Calculated properties

CdMg<sub>3</sub>O<sub>4</sub> (Amm2, No. 38) by DFT-LDA => heat of formation -2.49 eV/atom
Ag<sub>2</sub>Ni<sub>3</sub>Sn<sub>2</sub> (Cm, No. 8), (010)-oriented surface, film thickness 4.0 Å by MACE-MPA-0 (machine-learned potential) => specific surface energy 0.87 J/m²